Calculated properties

Formula  Space group  Case  Theory  Remark  Result
monoclinic hafnium oxide  -  In_Hf–Si_Hf center  DFT-HSE06  the host may rearrange around In_Hf–Si_Hf(+2)  M_tot (q = +2) 3 μ_B
Mg4Rh3Cu  I4/mmm  (100) surface, ending in Mg4Rh3Cu over Mg4Rh3Cu  DFT-r2SCAN  -  mean in-plane tensile surface stress 1.3 N/m
tetragonal MgZrN2  I4_1/amd  O_N  DFT-HSE06  -  ε(+/0) − E_v 1.60 eV; donor ionization energy (+/0) 0.00 eV
cubic ZnBe3Se4  P-43m  Vac_Se  r²SCAN with HSE06 band edges  further charges may be stable  zero-phonon transition energy for electron capture by the q = +2 defect 1.97 eV; E_rel (e⁻ capture at q = +2) 0.74 eV; mean phonon energy of the q → q − 1 electron-capture transition with q = +2 21 meV; Huang–Rhys factor (lower bound) for electron capture in the +2 charge state 34.6; classical barrier height E_b for radiationless electron capture at defect charge +2 0.51 eV; PL band maximum ħω_max for radiative capture of a CBM electron in charge state +2 1.23 eV
tetragonal La4SiAs2  I-42d  (211)-oriented surface, 2 La termination above 2 La and SiAs and, on the other side, 2 La termination above 2 As  r²SCAN+rVV10  -  average surface energy of the two slab faces 1.09 J/m2; mean direction-averaged surface stress (tensile positive) 0.7 N/m
tetragonal Zn2SnSiP4  I-4  Vac_Si  DFT-HSE06  -  ε(2+/+) − E_v 0.12 eV; E_c − ε(2+/+) 1.83 eV; ε(+/0) − E_v 0.39 eV; donor ionization energy (+/0) 1.56 eV
beta-strontium cyanamide  R-3m  (01-12)-oriented surface, N termination above SrC, from the bulk band edges  DFT-r2SCAN  -  conduction band minimum below the vacuum level 1.10 eV
α-alumina  R-3c  La_Al–Ti_Al center  DFT-HSE06  -  ε(3+/2+) − E_v 0.07 eV; E_c − ε(3+/2+) 8.03 eV; ε(2+/+) − E_v 0.46 eV; E_c − ε(2+/+) 7.65 eV; ε(+/0) − E_v 4.25 eV; donor ionization energy (+/0) 3.85 eV